Simulation summary

| formula | space group | system | functional | reflectivity difference ΔR between polarisations at λ = 1064 nm [points] |
|---|---|---|---|---|
| Zr4Mg3N7 | Cmmm | wavelength: 1064, thickness: 10 | PBEsol | 56 |
| Y4N3S | R-3m | - | r2SCAN+rVV10 | 8 |
| K3C4S | P-3m1 | - | r2SCAN+rVV10 | 60 |
| Sn2NaN2 | R-3m | - | r2SCAN+rVV10 | 44 |